A C atom (bonded to 3 H and N; C-N 1.45 Å; one of 4 alike) of intact adsorbed HfCp(NMe2)3 on 0.25 ML O(fcc)/Ir(111)-(2×2) (adsorption density 0.98 nm⁻²) was studied in r2SCAN on r2SCAN+rVV10 geometries (remark: the hole is probably overscreened in this small cell; a charge-transfer final state, so the main line may lie higher), where its Bader charge of C (with the core hole, counting its charge) equals -0.77 e and its adsorbate's gain of Bader electrons with the core hole (which overstates the charge transfer) equals 0.69.
the gas-phase dissociative electron attachment e⁻ + tBuCOOH → (CH3)3CCO⁻ + OH (parent molecule: pivalic acid) was studied in PBE0-D3(BJ)//ωB97X-D3(BJ) (remark: not checked against measurements), where its thermochemical threshold energy at 0 K equals 4.23 eV.
Within LAK with a full core hole on r2SCAN geometries, an O atom (neighbours Ga at 1.83 Å (which has 4 O), Ga at 1.86 Å (3 O), Zn at 1.97 Å (4 O); 3.02 Å from the defect) at an O vacancy (charge 0; the missing O was bonded to 1 In, 1 Ga and 1 Zn; nearest metals Zn at 1.3 Å, Ga at 2.0 Å, In at 2.4 Å, Ga at 3.2 Å and Ga at 3.5 Å) in a-InGaZnO$_4$ (cooling rate 270 K/ps) (1 eV line broadening, absolute energy scale set by the measured peak of ZnO) (remark: such values missed their lab check; a learned potential made the glass) is found to have an onset of the O K-edge absorption (where the cross-section reaches 0.25 Mb) of 531.98 eV, a centroid of the O K-edge absorption (over 528 to 548 eV) of 538.70 eV, a peak energy of the O K-edge absorption (1st of 2 peaks) of 535.8 eV and a peak energy of the O K-edge absorption (2nd of 2 peaks) of 537.4 eV.
Within HSE06-D3(BJ)//r2SCAN+rVV10, the reaction SiH4(g) + H* → SiH3* + H2(g) (exchange with a surface group; the molecule's H atom bonds to the surface group's H atom, and the rest of the molecule stays on the surface) at a surface N atom on H-covered AlN(000$\bar{1}$) surface (θ_H = 0.75 ML, cell area 1.00 nm²) (remark: not checked against measurements) is found to have an adsorption energy before reaction (negative if bound) of -0.51 eV, a reaction energy (from the separated reactants to the separated products) of -0.39 eV, a reaction energy (from the separated reactants to the adsorbed products, before desorption) of -0.52 eV and a desorption energy of the gaseous product of 0.13 eV.